* MoO6W [P4mm, No. 99], +2.4% biaxial strain in the (110) plane, other dimensions held: CHGNet 0.3.0 (machine-learned potential) (remark: doubtful: the cells may differ in a second way, such as a distortion that only some of them made, so their differences needn't come from the stated change) strain energy 17.68 meV/atom
* Si2GeSn [R3m], +3% shear strain between [11-20] and [0001]: GFN1-xTB (tight binding) strain energy 1.804 meV/atom, stress in shear 0.763 GPa
* ZnCu2 [I4/mmm], +2% biaxial strain in the (001) plane: PET-MAD-S 1.6 (machine-learned potential) strain energy 2.001 meV/atom, direction-averaged in-plane stress σip (positive for tension) 1.497 GPa
* MgO5Zn4 [R3m, No. 160], -2.25% biaxial strain in the (0001) plane: PET-OMAD-S (machine-learned potential) strain energy 9.029 meV/atom, direction-averaged in-plane stress σip (positive for tension) -5.468 GPa
* ZrTi4N5 [C2/m], -3% uniaxial strain along [010], other dimensions held: PET-OMat-S (machine-learned potential) strain energy 13.56 meV/atom, σ_uniaxial (tensile > 0) -14.82 GPa
* HfSe8Sn2Zr, nanosheet, +2.4% uniaxial strain along a shortest lattice vector: DFT (LDA) strain energy 3.581 meV/atom, uniaxial stress (tension positive) 1.228 N/m
* cubic caesium lead fluoride, +2% biaxial strain in the (001) plane: DFT (r2SCAN) strain energy 5.221 meV/atom, direction-averaged in-plane stress σip (positive for tension) 2.099 GPa
* GaIn2PSb2 [I-4m2, No. 119], -2% uniaxial strain along [001]: DFT (r2SCAN) strain energy 1.970 meV/atom, σ_uniaxial (tensile > 0) -1.044 GPa